PBEsol run on V₄MoIr₅(110) slab (space group No. 123), 3.9 Å film finished: surface energy = 3.27 J m⁻²
HSE06 run on Ba2YOsO6 (space group Fm-3m), (110) surface, 8.8 Å film (remark: not the ground state; doubtful: it includes the strain energy of another functional's geometry) finished: surface energy = 1.52 J m⁻²
PBEsol run on Na₄UO₅(001) slab (space group No. 87), 9.2 Å film finished: surface energy = 0.55 J m⁻²
LDA run on HfGaAl (space group P4/nmm), (100) surface, 9.6 Å film finished: surface energy = 1.94 J m⁻²
MACE-MPA-0 (machine-learned potential) run on ordered Zr₂CTe₀.₅Se₀.₅(112̄0) slab (space group No. 187), 6.9 Å film finished: surface energy = 1.54 J m⁻²
HSE12 run on Hf₂GaN(101̄0) slab (space group No. 194), 13.8 Å film (remark: doubtful: it includes the strain energy of another functional's geometry) finished: surface energy = 2.58 J m⁻²
r2SCAN run on Ga3AlP3Sb (space group R3m), (11-20) surface, 7.9 Å film finished: surface energy = 0.69 J m⁻²
PBEsol run on Co₄Ga₃Ge(110) slab (space group No. 123), 6.0 Å film finished: surface energy = 1.47 J m⁻²
r2SCAN+rVV10 run on PbSe(101̄0) slab (space group No. 194), 10.9 Å film finished: surface energy = 0.46 J m⁻²
r2SCAN run on Ca₃Co₄Ga₂(010) slab (space group No. 12), 8.2 Å film (remark: doubtful: it includes the strain energy of another functional's geometry) finished: surface energy = 1.29 J m⁻²
TM run on Ca₂GeS₄(010) slab (space group No. 70), 12.1 Å film (remark: doubtful: it includes the strain energy of another functional's geometry) finished: surface energy = 0.70 J m⁻²
r2SCAN run on MgCd2SSe2 (space group Immm), (010) surface, 11.0 Å film finished: surface energy = 0.35 J m⁻²
r2SCAN run on BeZnS2 (space group Pna21), (100) surface, 15.5 Å film finished: surface energy = 0.55 J m⁻²
HSE06 run on Sr₂SnS₃(001) slab (space group No. 15), 15.9 Å film finished: surface energy = 0.38 J m⁻²
r2SCAN+D3(BJ)-ATM run on Sr₂Pd(100) slab (space group No. 140), 11.1 Å film finished: surface energy = 0.42 J m⁻²
PBEsol run on RbNa₂AuO₂(010) slab (space group No. 58), 10.1 Å film finished: surface energy = 0.45 J m⁻²
r2SCAN-L run on PtPd₈Sn₂(001) slab (space group No. 71), 17.8 Å film (remark: doubtful: it includes the strain energy of another functional's geometry) finished: surface energy = 1.31 J m⁻²
SCAN+rVV10 run on Ta₂RuNiSi₂(112̄0) slab (space group No. 160), 6.1 Å film (remark: doubtful: it includes the strain energy of another functional's geometry) finished: surface energy = 2.83 J m⁻²
PBEsol run on LaCo2P2 (space group P4/nmm), (100) surface, 4.0 Å film finished: surface energy = 1.41 J m⁻²
mBEEF run on Pd2AgGa (space group P4/mmm), (110) surface, 4.1 Å film (remark: doubtful: it includes the strain energy of another functional's geometry) finished: surface energy = 1.05 J m⁻²
MS1 run on chalcopyrite ZnSiSb₂(110) slab, 12.8 Å film (remark: doubtful: it includes the strain energy of another functional's geometry) finished: surface energy = 0.64 J m⁻²
PET-OMat-S (machine-learned potential) run on Sn₆SSe₅(010) slab (space group No. 12), 18.9 Å film finished: surface energy = 0.27 J m⁻²
r2SCAN run on Ni₂AgIn₂(112̄0) slab (space group No. 164), 8.6 Å film finished: surface energy = 1.09 J m⁻²
r2SCAN run on InAl₂(112̄0) slab (space group No. 164), 7.5 Å film finished: surface energy = 0.47 J m⁻²